Calculated properties

InAlAsP (space group Pmm2) | DFT-PBE | hole mass (harmonic mean over directions) 0.166 m_e
TiCl4 (space group P2/c) | vdW-DF-cx (remark: doubtful) | hole mass (harmonic mean over directions) 1.252 m_e
Sr2ZrTiO6 (space group P4/mmm), superlattice with 1/1 periodicity | PW91 (remark: doubtful) | hole mass (harmonic mean over directions) 1.394 m_e
ZnGeAsP (space group I212121), superlattice with 1/1 periodicity | mBJ | hole mass (harmonic mean over directions) 0.224 m_e
NbN (space group I41md) | SCAN | hole mass (harmonic mean over directions) 0.848 m_e
As2FeGaO6 (space group R3m) | DFT-PBE (remark: not the ground state; doubtful) | hole mass (harmonic mean over directions) 1.556 m_e
ZrSnGeSiO8 (space group Pm), superlattice with 2/2 periodicity | DFT (r2SCAN) | hole mass (harmonic mean over directions) 1.703 m_e
delafossite ScAgO2 | DFT-PBE (remark: doubtful) | hole mass (harmonic mean over directions) 0.685 m_e
GeCAs2O (space group Cc) | DFT-PBEsol | hole mass (harmonic mean over directions) 0.448 m_e
Ba4TeSe3 (space group Pm-3m) | revTPSS | hole mass (harmonic mean over directions) 0.463 m_e
tetragonal PbTiO3 | mBJ | hole mass (harmonic mean over directions) 0.704 m_e
AlGaAs2 (space group P3m1), superlattice with 1/1 periodicity | PBE+D3 | hole mass (harmonic mean over directions) 0.181 m_e
LiBiSn2O6 (space group R3) | DFT (r2SCAN) | hole mass (harmonic mean over directions) 1.698 m_e
tetragonal perovskite KNbO3 | DFT-PBEsol (remark: doubtful) | hole mass (harmonic mean over directions) 1.481 m_e
H2Cd2O2BrCl (space group P3m1), superlattice with 1/1 periodicity | DFT (LDA) | hole mass (harmonic mean over directions) 0.818 m_e
RbLaHf2O6 (space group Amm2) | DFT-PBE | hole mass (harmonic mean over directions) 1.387 m_e
CsKSn2P2 (space group P3m1), superlattice with 1/1 periodicity | DFT (r2SCAN) | hole mass (harmonic mean over directions) 0.472 m_e
Mg2Zn2S3Se (space group Cm), 2 + 2 superlattice | GLLB-SC | hole mass (harmonic mean over directions) 0.567 m_e
WMoSe2S2 (space group P-6m2), superlattice with 4/4 periodicity | AM05 | hole mass (harmonic mean over directions) 0.828 m_e
BaSrCa2N2Cl2 (space group R3m), superlattice with 1/1 periodicity | r2SCAN+rVV10 (remark: doubtful) | hole mass (harmonic mean over directions) 4.118 m_e
InAl3As2P2 (space group Amm2), superlattice with 1/1 periodicity | DFT-PBEsol | hole mass (harmonic mean over directions) 0.246 m_e
CdHgZn2Se4 (space group P3m1), 1 + 1 superlattice | mBJ | hole mass (harmonic mean over directions) 0.429 m_e
HfZrCl8 (space group P2), superlattice with 1/1 periodicity | PBE+D3(BJ) (remark: doubtful) | hole mass (harmonic mean over directions) 2.038 m_e
RbKNb2O6 (space group Pma2), superlattice with 2/2 periodicity | BLYP (remark: doubtful) | hole mass (harmonic mean over directions) 1.697 m_e